Within Eliashberg theory (on r²SCAN's linear response, with PBEsol's spin-orbit correction), VReB2 in I41md (spin-orbit: if heavy) is found to have a superconducting Tc within the isotropic approximation to Eliashberg theory of 1.0 K, a superconducting transition temperature from anisotropic Eliashberg theory in r2SCAN, including any correction for spin-orbit coupling of 1.2 K, an electron-phonon coupling constant of 0.45, an α²F-weighted log-average phonon energy from r2SCAN, including any correction for SOC of 26.0 meV, a Sommerfeld coefficient γ (r2SCAN, SOC-corrected where applicable) of 4.96 mJ/(mol K²) and a defect-free London length λL calculated with r2SCAN, including the spin-orbit correction if any of 49 nm.